At the r2SCAN+rVV10 level, Ru 5-mer on Si(111) with a complete CH3 termination of one CH3 on every top Si atom (most favorable adsorption geometry found, cluster unreacted with the surface) (remark: this method missed its lab check; may include a change of the surface itself; an atom lies within the surface; the lowest form lies wholly beneath the top layer; the flat form isn't level) shows an energy per metal atom referenced to the bulk phase of the metal of 0.70 eV, a cluster binding energy per atom with respect to atoms in vacuum (> 0 if bound) of 5.97 eV and an E_frag (3 + 2 atoms, fragments adsorbed) of 2.84 eV.

According to r²SCAN, Rh in solid solution in zirconium nitride (ZrN) (No. 225) (chemical potentials bounded by the elemental phases or spontaneous vacancy formation, competing compounds not considered) (remark: this method missed its lab check) has an activation energy for Zr-vacancy-mediated diffusion at equilibrium under Zr-rich conditions, referenced to the most stable site of 6.33 eV, an activation energy for N-vacancy-mediated diffusion at equilibrium under Zr-rich conditions, referenced to the most stable site of 3.30 eV, an activation energy for Zr-vacancy-mediated diffusion at equilibrium under N-rich conditions, referenced to the most stable site of 2.61 eV and an activation energy for N-vacancy-mediated diffusion at equilibrium under N-rich conditions, referenced to the most stable site of 8.44 eV.

According to RPBE//rev-vdW-DF2, an adlayer of SiF on Ir(100) (1.19 nm² cell) has an adsorbate formation energy, averaged over all adsorbates at 0.8/nm², with respect to HF(g), SiH4(g) and H2(g) of -3.66 eV, an adsorbate formation energy, averaged over all adsorbates at 5.0/nm², with respect to HF(g), SiH4(g) and H2(g) of -3.71 eV, an adsorbate formation energy, averaged over all adsorbates at 7.6/nm², with respect to HF(g), SiH4(g) and H2(g) of -3.54 eV, an adsorbate formation energy, averaged over all adsorbates at 8.4/nm², with respect to HF(g), SiH4(g) and H2(g) of -3.37 eV, an adsorbate formation energy, averaged over all adsorbates at 10.1/nm², with respect to HF(g), SiH4(g) and H2(g) of -3.08 eV and an adsorbate formation energy, averaged over all adsorbates at 10.9/nm², with respect to HF(g), SiH4(g) and H2(g) of -2.87 eV.

At the binary-encounter-Bethe (BEB) theory on G0W0 levels//ωB97X-D3(BJ) level, gaseous SbOBr2 (name: dibromooxoantimony) (remark: not checked against measurements) shows an electron energy E_max at peak ionization cross section of 64 eV.

According to r2SCAN on r2SCAN+rVV10 geometries, a surface Si atom (bonded to O and 2 C, and to O of the adsorbate; 1.7 Å below the adsorbate-free surface's top heavy atom) beside reacted atomic O (turned into CH3O (with CH3 from the slab, on Si)) on OSiMe3- and OH-terminated amorphous SiO2 (2.1 and 2.1 per nm², respectively) (surface coverage 0.69 nm⁻²) (remark: one small patch, and a learned potential made the glass; the surface is metastable, as it has a lower form; other products may be lower) has a Bader charge on Si in the ground state of 3.00 e and a Si Bader charge (core-hole state, incl. hole charge) of 2.58 e.

According to HSE, Al_ad on the Se-terminated surface of free-standing monolayer MoSSe (Janus 2H) (remark: the spin is unsure; may be a broken-symmetry spin state; such sites, shapes and spins missed their lab check) has an overall spin moment when the charge is -1 of 0.0 μB.

At the r2SCAN ΔSCF on r2SCAN+rVV10 geometries level, a C atom (bonded to 2 H, C and Al; C-C 1.54 Å, C-Al 2.01 Å) of intact adsorbed AlEt3 on amorphous HfO2 bearing 6.7 fluorine atoms per square nanometer (surface coverage 0.84 nm⁻²) (remark: its lab check passed, but had no case like this; one small patch, and a learned potential made the glass; the surface is metastable, as it has a lower form) shows a C 1s core ionization energy (relative to the vacuum level of the surface with no adsorbate, calibrated using one experimental peak) of 288.85 eV.

At the r²SCAN level, α-Ga2O3 (R-3c) with W on 1.56% of the Ga sites (6.5×10²⁰ cm⁻³) (periodic array of neutral dopants, at the undoped r2SCAN lattice) (remark: not checked against measurements) shows a mean linear eigenstrain of the cell of 0.155 %, a Δc/c upon cell relaxation of 0.118 %, a lattice strain perpendicular to the c axis upon cell relaxation of 0.173 %, a linear lattice strain per unit dopant concentration of 2.39 Å^3 and a calculated band gap change due to dopant-induced lattice strain alone of -0.053 eV.

According to HSE06 on r2SCAN geometries, GaP (F-43m) with Mg on 6.25% of the Ga sites (1.5×10²¹ cm⁻³) (periodic array of neutral dopants, at the undoped r2SCAN lattice, no spin-orbit coupling) (remark: not checked against measurements) has an E_VBM − E_F of 0.304 eV and a height of the conduction-band minimum (CBM) above the Fermi energy of 2.550 eV.

At the ωB97M-V/SMD//B3LYP-D4 level, the wet-etch step in which aqueous Cl⁻ breaks the Ta-O bond of the Ta2O5 cluster model TaO(OH)2-OTaO(OH)2 (extra explicit waters: 3, etchant: 1 M, path: new group binds to the metal first) (remark: this method missed its lab check; includes the metal's uptake of water; the metal may hold too few waters; forms with a further bridge, which can be much lower, were left out) shows a G(product complex) − G(separated reactants) at 25 °C of -39.1 kJ mol⁻¹.

At the LAK on r2SCAN geometries level, an O atom (bonded to 1 In and 3 Ga at 1.92 to 2.20 Å) in a-InGaZnO (In:Ga:Zn = 1:4:1) (pristine, quenched model 7) (remark: such values missed their lab check; a learned potential made the glass) shows an electric quadrupole coupling constant C_Q of the O-17 nucleus of 2.27 MHz.

According to r2SCAN with semicore states, a Zn atom (bonded to 4 O at 1.89 to 2.03 Å) in amorphous In-Zn oxide (In:Zn = 2:1) (defect-free, quenched sample 7) (remark: such values missed their lab check; a learned potential made the glass) has a C_Q(⁶⁷Zn) of -17.9 MHz.

At the rev-vdW-DF2 level, atomic Si on the Al-terminated NiAl(100) surface (1.5 Si atoms/nm², most stable site) shows a maximum host-atom displacement of 0.15 Å and an elastic energy of the host crystal of 0.08 eV.

According to PBEsol on HSE06 geometries, Cr_Al in α-Al2O3 (charge -2, spin 5/2, about C3 symmetry, nucleus: Al with 6 O at 1.80 to 2.10 Å, 2.87 Å from the atom with the most spin, mean of 3 alike) has a site spin magnetisation (Voronoi-cell integration) of 0.010 electrons.

At the r²SCAN level, migration of the S_O–V_O pair in zircon-type HfSiO4 (path: the lowest for long-range travel, charge +2) (remark: not checked against measurements) shows a lowest principal component of the activation elastic dipole tensor, transition state minus the orientation average of the ground state (positive if the crystal expands) of -11.1 eV, a middle eigenvalue of ΔP = P_saddle − ⟨P_ground state⟩, with ⟨ ⟩ the average over orientations (positive for lattice expansion) of 11.8 eV and a largest principal value of the saddle-point elastic dipole tensor relative to the orientationally averaged ground-state dipole tensor (positive for lattice expansion) of 19.8 eV.

According to LAK on r2SCAN geometries, AlAs (F-43m) with Mg on 1.56% of the Al sites (3.4×10²⁰ cm⁻³) (periodic array of neutral dopants, at the undoped r2SCAN lattice, no spin-orbit coupling) (remark: not checked against measurements) has a depth of the Fermi level below the VBM (pristine host, same hole density, compensating jellium) of 0.092 eV.

According to HSE06 (partly with r2SCAN force constants) + T-matrix and Boltzmann transport, a vacancy on the Te sublattice of cubic ZnTe (charge +2, defect conc. 1E20 cm-3, w/o free-carrier scattering) (remark: the same calculation in r2SCAN missed its lab check on dopants that give free carriers; the defect's scattering is probably a little low; a lower structure may have been missed; this charge state may not be the stable one) has a drop in κ_lat at room temperature of 65 % and an additional thermal resistivity at room temperature of 100 m K/kW.

At the LAK on r2SCAN geometries level, an O atom (bonded to 3 In and 1 Ga; 3.97 Å from the defect) at interstitial H (charge -1; as a hydroxyl; nearest metals In at 2.6 Å, Zn at 2.6 Å, In at 2.7 Å, Ga at 2.8 Å and Ga at 3.0 Å) in a-InGaZnO (In:Ga:Zn = 3:2:1) (remark: such values missed their lab check; a learned potential made the glass; it may ionize in a larger cell; metals trap two of the electrons, and in HSE06 such forms are almost never as stable as charge +1) shows an electric quadrupole coupling constant C_Q of the O-17 nucleus of 1.58 MHz.

According to r2SCAN on HSE06 geometries, Ba_Zr in monoclinic ZrO2 (charge -1, spin 1/2, about C1 symmetry, nucleus: Zr with 7 O at 1.99 to 2.36 Å, 2.29 Å from the atom with the most spin) (remark: this charge is never the stable one; the isotropic part is numerically unsure by about 3 MHz; the isotropic part lacks core polarization; in a test radical the isotropic part was over 25% off the all-electron value) has a ⁹¹Zr isotropic hyperfine coupling constant of 11.4 MHz.

At the r2SCAN with semicore states level, an O atom (bonded to 2 In and 1 Ga at 1.82 to 2.19 Å) in a-InGaZnO (In:Ga:Zn = 1:2:1) (pristine, quenched model 8) (remark: such values missed their lab check; a learned potential made the glass) shows an electric quadrupole coupling constant C_Q of the O-17 nucleus of 5.28 MHz.

According to HSE06-D3(BJ)//r2SCAN+rVV10, the reaction C2H5* + H* → C2H6(g) (recombinative desorption) at two bonded surface atoms (Ga-C2H5 and P-H) on otherwise bare GaP(110) surface (calculated in a cell of 1.25 square nanometers) (remark: its k-points omit Γ, so the gap may be too wide) has a calculated E_LUMO − E_HOMO of the thin slab before the step (surface states counted) of 2.37 eV, a slab HOMO energy vs. vacuum before reaction of -5.84 eV, a lowest unoccupied energy level of the starting slab with respect to vacuum of -3.47 eV, a calculated energy gap of the thin slab including surface states at the reaction's saddle point of 2.38 eV, a calculated final-state band gap E_g of the thin slab (with surface states, without any gas-phase product) of 2.34 eV and an E_HOMO − E_vac of the slab after the reaction step with any gaseous product removed of -6.03 eV.

At the r²SCAN level, an O atom (bonded to 3 Ga; 3.25 Å from the defect) at an O vacancy (charge +2; the missing O was bonded to 3 Ga; nearest metals Ga at 1.6 Å, Ga at 2.5 Å, Ga at 2.7 Å, Ga at 3.2 Å and Ga at 3.3 Å) in glassy Ga2O3 (remark: such values missed their lab check; a learned potential made the glass) shows an electric quadrupole coupling constant C_Q of the O-17 nucleus of 5.29 MHz and an electric-field-gradient (EFG) asymmetry η of 0.35.

At the PBEsol on HSE06 geometries level, Ag on Zn's site next to Al on Zn's site in wurtzite ZnO (P63mc) (charge +1, spin 1/2, about C1 symmetry, nucleus: Zn with 4 O at 1.96 to 1.99 Å, 3.36 Å from the atom with the most spin) shows a C_Q(⁶⁷Zn) of 6.27 MHz and a site spin magnetisation (Voronoi-cell integration) of 0.009 electrons.

At the r²SCAN level, the Ga_As-Li_i complex in zinc-blende GaAs (charge 0, Cs but nearly C3v symmetry, atom: the defect's Li, with 7 Ga and 3 As as neighbours) (remark: a nearby empty level may soften the modes too much) shows a maximum eigenvalue of the atom's 3×3 on-site Hessian block (all other atoms frozen) of 3.74 eV/Å², a self-force constant along the middle principal axis with the rest of the lattice frozen of 3.11 eV/Å² and a lowest eigenvalue of the single-atom Hessian (all other atoms frozen) of 3.02 eV/Å².